Simulation summary

Crystal  Space group  System  Functional  Remark  Result
sillimanite (Al2SiO5)  Pnma  ion: H, by: interstitial, directions: 1  a search for hops corrected in HSE06 (with a learned potential, which alone relaxed some or all structures)  here with no correction for the supercell's size  migration barrier for interstitial H along the easiest path, by HSE06 0.22 eV
BaAgTeF  R-3m  -  G0W0 with spin-orbit coupling  -  theoretical band gap 2.1 eV
pyrochlore Lu2Ti2O7  -  -  HSE06  -  theoretical least direct gap 4.36 eV; theoretical band gap with spin-orbit coupling 4.32 eV
Ba2Pd6Si  R-3m  (10-11) face  RPBE  -  adsorption energy of O by RPBE 0.29 eV; adsorption energy of CO by RPBE -1.50 eV; adsorption energy of O less that of CO by RPBE 1.79 eV
Ba3In2WO9  P-3m1  ion: H, by: interstitial, directions: 1  a search for hops corrected in HSE06 (with a learned potential, which alone relaxed some or all structures)  -  migration barrier for interstitial H along the easiest path, by HSE06 0.31 eV
epsilon1-Cu3Ge  Pmmn  -  r2SCAN  -  volume 12 Å³ per atom
NaZr2PS2  P-3m1  -  r2SCAN  -  magnetic moment 0.0 μB per atom
RbNb2O4  Pmmn  -  r2SCAN  the magnetic order is undecided  largest atomic moment 0.15 μB; magnetisation 0.00 T; size of the spin polarisation at Fermi level 90 %; lead of parallel spins over the best other order 0.1 meV per magnetic atom
Ba2YAlO5  P21/m  -  r2SCAN  -  bulk modulus 83 GPa
Cs2GaAlTe4  C2  (010) surface  band alignment in G0W0 (on r2SCAN's bands)  about 0.4 eV less on a face of like energy  ionisation energy by G0W0 5.56 eV; electron affinity by G0W0 at the most stable face 2.45 eV
CaAlSnN3  Cm  -  HSE06  -  formation energy -0.7 eV per atom
GaOF  Pnma  -  optB86b-vdW  -  formation energy -2.3 eV per atom